Computed values

Formula; Space group; Case; Functional; Remark; Electron affinity [eV]; observed
orthorhombic barium dihydride; -; (100) face, 9.9 Å slab; r²SCAN; -; 1.73; -
ordered Mg₀.₅Cd₀.₅S; P3m1; (11-20) face, 6.1 Å slab; PBEsol; -; 3.64; -
ordered Ge₀.₇₅Si₀.₂₅; P6₃mc; (10-10) face, 3.5 Å layer with hydrogen surface passivation; PBE; -; 3.29; -
lead dibromide; -; 2D sheet; SCAN; -; 4.27; -
ordered Si₀.₅Ge₀.₂₅Sn₀.₂₅; P3m1; (11-20) face, 8.2 Å layer with hydrogen surface passivation; PW91; -; 3.37; -
WZ aluminium arsenide; -; (11-20) face, 16.0 Å slab; PBE0@PBE; -; 3.27; AlAs (F-43m): electron affinity 3.5 eV (300 K)
orthorhombic calcium dichloride; Pnnm; (001) face, 8.2 Å slab; optB88-vdW; -; 1.85; -
Al₂NP; P3m1; (11-20) face, 3.5 Å slab; LAK; -; 2.93; -
ordered In₀.₈Ga₀.₂Sb; Cm; (010) face, 7.0 Å slab; PBE; -; 4.31; -
tetragonal thallium indium telluride; I4/mcm; (101) face, 10.9 Å slab; r²SCAN; -; 3.94; -
wurtzite cadmium(II) sulfide; P6₃mc; (10-10) face, 7.1 Å slab; HSE06@PBE; -; 4.12; CdS (P63mc): electron affinity 4.5 eV (approximate value)
w-aluminium nitride; -; (10-10) face, 13.5 Å slab; PBEsol; -; 2.98; AlN (wurtzite, P63mc): electron affinity 1.9 eV (298 K)
PtSn₂SSe₅; Cm; 2D sheet, number of layers: 1; r²SCAN; doubtful; 4.57; -
CoCr₃S₄Br₄; -; 2D sheet; PBE; -; 5.67; -
indium gallium telluride InGa₂Te₃; -; 2D sheet; HSE03; -; 3.62; -
CuPt-ordered In₀.₅Ga₀.₅Sb; R3m; (11-20) face, 8.9 Å slab; LDA; -; 4.11; -
MoHfN₂O₂; C2/m; (110) face, 11.2 Å slab; PBEsol; -; 4.54; -
ordered SrZr₀.₅Ti₀.₅O₃; I4/m; (100) face, 5.6 Å slab; LDA; -; 2.08; -
HfSSe; Cm; 2D sheet, 2-layer slab; PBEsol; -; 5.11; -
PbHgSTe; R3m; (11-20) face, 7.2 Å slab; PBEsol; -; 3.92; -
ZrTiO4; I-4m2; (100) surface, 3.9 Å film; HSE06; -; 2.87; -
Si₃GeSn₂; Imm2; (100) face, 6.2 Å layer with hydrogen surface passivation; PBEsol; -; 3.61; -
LiCuS2; Pnnm; (100) surface, 11.7 Å film; PBE+D3(BJ); -; 5.21; -
In2AlSb2As; P3m1; (11-20) surface, 6.6 Å film; PBEsol; -; 4.66; -
Sc2InAl2N5; C2/m; (100) surface, 8.8 Å film; PBEsol; -; 3.73; -
KO₃Cl; -; (010)-oriented film, ca. 11 Å thick; HSE06; -; 0.95; -
O1-NiO2; P-3m1; sheet, 2 layers; r²SCAN+rVV10; -; 7.05; -
Mn₂PAsS₆; Cm; 2D sheet, number of layers: 1; LDA; doubtful; 4.79; -
tantalum(V) oxide; Cmmm; (010) face, 19.4 Å slab; PBE0@PBE; -; 3.71; Ta2O5 (phase not stated): electron affinity 3.3 eV
MgS; P63mc; (10-10) surface, 10.5 Å film; PBE; -; 3.97; -
Cu2SO4; Fddd; sheet, 1 layer; PBE0+D3(BJ)-ATM; -; 2.11; -
WSSe; Pm; 2D sheet, 4-layer slab; HSE06; doubtful; 3.60; -